DFT results

[DFT-HSE06] lead zirconium ruthenium oxide Pb3ZrRu2O9 [No. 65]: theoretical VBM–CBM gap = 0.00 eV
[GFN1-xTB (tight binding)] ordered Si0.5Ge0.5 [No. 8]: hole eff. mass (directional harmonic avg.) = 0.174 mₑ